| Formula | Symmetry | Functional | in-plane electron effective mass [m_e] | DOS effective mass md* of the conduction band [m_e] | Conduction band effective density of states Nc at 300 K [cm^-3] | Energy offset of the second conduction band from the first [eV] | Effective mass (holes) [m_e] | in-plane mh* [m_e] |
|---|---|---|---|---|---|---|---|---|
| C8H4O4Sn | C2 | r2SCAN+rVV10 | 2.0 | 4.6 | 2.5e+20 | 0.11 | 6.1 | 4.1 |